1. ordered Mg$_{0.5}$Zn$_{0.5}$SnO$_{3}$ in R3: r2SCAN+D3(BJ) reciprocal of the direction-averaged inverse hole effective mass 2.042 m0, mixing enthalpy with respect to R32 ZnSnO$_{3}$ and R32 MgSnO$_{3}$ -3.759 meV/atom
2. Si$_{7}$P in Amm2, middle pair: MACE-MPA-0 (machine-learned potential) energy of the pair relative to the two isolated defects 0.093 eV
3. Al$_{3}$CuNiIr in P4mm: DFT (PBE) average DOS within approximately ±0.2 eV of the Fermi level 0.243 states/eV per atom
4. CaGe$_{2}$ in P$\bar{3}$m1, Na$_{\mathrm{Ca}}$, 1 in 9: MACE-MPA-0 (machine-learned potential) substitution energy E$_{sub}$ 1.12 eV
5. WC-type NbN (11$\bar{2}$0) surface in P$\bar{6}$m2, 10.3 Å film: DFT (PBE) electron work function 4.03 eV; vs lab value: NbN (phase not stated): work function = 3.92 eV
6. CoPdNi in P3m1, (11-20) surface, 5.2 Å film: PET-OMat-S (machine-learned potential) surface energy 1.87 J/m²
7. PtSnSe$_{4}$ in P$\bar{3}$m1, Bi$_{\mathrm{Sn}}$, 1 in 4: DFT (r2SCAN) average DOS within approximately ±0.4 eV of the Fermi level 0.209 states/eV per atom
8. Sr$_{2}$NI (11$\bar{2}$0) surface in R$\bar{3}$m, 5.9 Å film: PBEsol+D3(BJ) electron affinity (EA) 1.83 eV
9. W$_{2}$NbCN$_{2}$ (11$\bar{2}$0) surface in P$\bar{6}$m2, 5.8 Å film: DFT (LDA) surface energy 3.45 J/m²
10. 1T-TiSe2 in P-3m1, As substituting for Se, 5.56% As: r2SCAN+D3(BJ) lattice parameter along the a axis 3.540 Å, c lattice constant 5.940 Å, mean distance between the dopant and its 3 nearest neighbours 2.523 Å, relative change in mean atomic volume -1.247 %
11. pyrite-type MgTe$_{2}$ (111) surface in Pa$\bar{3}$, 4.1 Å film: revPBE+D3(BJ) electron work function 4.64 eV
12. Si$_{3}$Ge$_{2}$C$_{3}$ (110) surface in Fmm2, 4.7 Å film: vdW-DF-cx (remark: doubtful: the gap is so narrow that the bands may be crossed or inverted) computed minimum direct band gap 0.110 eV
13. Al$_{4}$Co (10$\bar{1}$1) surface in R$\bar{3}$m, 4.9 Å film: PW91 net magnetization 0.18 μ_B/atom
14. Ti2MnCo in Fm-3m: DFT (PBEsol) average DOS within approximately ±0.4 eV of the Fermi level 0.548 states/eV per atom
15. WMoN2 in P-3m1: DFT (r2SCAN) computed E$_{gap}$ 0.00 eV
16. Cu$_{4}$Ni in C2/m: DFT (PBE) ΔE$_{f}$ 0.01 eV/atom
17. SnGeSSe in Pm, sheet, 2 layers: hybrid DFT (HSE06) (remark: doubtful) electron affinity (EA) 3.23 eV
18. In$_{2}$YN$_{3}$ (010) surface in Immm, 7.2 Å film: rev-vdW-DF2 surface energy 1.06 J/m²
19. InAgRbCsCl$_{6}$ in F$\bar{4}$3m: revPBE (remark: doubtful) reciprocal of the direction-averaged inverse hole effective mass 0.798 m0
20. TaNb4N5 in Amm2, Zr substituting for Nb (site 1 of 4), 25% Zr: WC average DOS within approximately ±0.4 eV of the Fermi level 0.288 states/eV per atom
21. SiGeN$_{2}$O in P2$_{1}$, In$_{\mathrm{Ge}}$, 1 in 6: PET-OMat-S (machine-learned potential) substitution energy E$_{sub}$ 1.93 eV
22. β-Sn3N4 in P63/m, (0001) surface, 6.9 Å film: DFT (PBEsol) surface energy 1.39 J/m²
23. Al$_{2}$ScYN$_{4}$ in Pmm2: DFT (PBEsol) reciprocal of the direction-averaged inverse hole effective mass 0.418 m0, highest Γ-point phonon frequency of the simulation cell 696.1 cm-1
24. Hf2Zr3O10 in I4/mmm, N substituting for O (site 3 of 3), 10% N: WC (remark: doubtful: the moment doesn't fit the electron count, so bands are partly filled on this k-mesh) net spin magnetization integrated over the cell 0.714 μ_B, maximum site-projected spin moment 0.428 μ_B
25. HfSnS2Se2 in Pm, sheet, 2 layers: MACE-MPA-0+D3(BJ) (machine-learned potential) cleavage energy 0.41 J/m²
26. ZnCd$_{2}$Te$_{3}$ in P3m1: hybrid DFT (HSE06) computed minimum direct band gap 1.637 eV
27. Cu2CdTiS4 in I-42m, tetragonal, (100) face, 8.2 Å film: DFT (PBEsol) electron affinity (EA) 5.54 eV
28. Bi$_{2}$Pb$_{3}$Sb$_{4}$Te$_{12}$, free-standing 2D crystal: LAK (remark: doubtful) reciprocal of the direction-averaged inverse hole effective mass 0.368 m0
29. NiPdSi$_{2}$ (110) surface in Pmm2, 9.1 Å film: r2SCAN+rVV10 electron work function 4.84 eV
30. GeS, V$_{\mathrm{Ge}}^{×}$ in a sheet, 32-atom cell: DFT (r2SCAN) (remark: doubtful) electron affinity (EA) 5.15 eV
31. NiCu2Al in F-43m: DFT (PBE) (remark: doubtful: it includes the strain energy of another functional's geometry) ΔE$_{f}$ -0.26 eV/atom
32. HgZn$_{2}$Cd$_{2}$MgO$_{6}$ in Cm: SevenNet-l3i5 (machine-learned potential) mean atomic volume 14.8 Å³/atom